crystal, symmetry, system, functional, theoretical energy gap [eV]
PbCdSSe, "P3m1, trigonal", -, HSE, 2.02
ordered Rb0.5Na0.5GeH3, "Pm, monoclinic", -, SCAN0, 3.81
Ta-Ni compound TaNi, "P4/nmm, tetragonal", +0.75% biaxial strain in the (001) plane, r²SCAN, 0.00
La2Zn2I, P-6m2, -, DFT-LDA, 0.00